Computed values

With HSE06, we obtain for ErAl3Ge3 (space group R-3) a phonon mean free path at 50% cumulative lattice thermal conductivity at 300 K (BTE, HSE06) of 92.5 nm and a relative contribution of four-phonon processes to the scattering of heat-carrying modes at 300 K, from the Boltzmann transport equation with HSE06 of 4.0 %.